{"formula": "Y2RuO6", "sg": "P21/c", "xc": "DFT-r2SCAN", "largest sphere-integrated spin magnetisation [μ_B]": 1.01, "energy change from the most favourable altermagnetic order to the most favourable competing order [meV per magnetic atom]": -7.4}
{"formula": "SrSnS3", "sg": "Pnma", "xc": "r2SCAN shifted to the HSE06 gap", "refractive index in the long-wavelength limit": 2.62, "ε_inf": 6.88, "index of refraction at 589 nm": 3.00, "long-wavelength Δn": 0.123, "birefringence at a wavelength of 589 nm": 0.453, "photon energy at which the direct absorption coefficient reaches 1 μm⁻¹ [eV]": 1.98}